DFT results

| compound | symmetry | theory | volume [Å³/atom] |
|---|---|---|---|
| AuCAs | #10 | r2SCAN+rVV10 | 16.3 |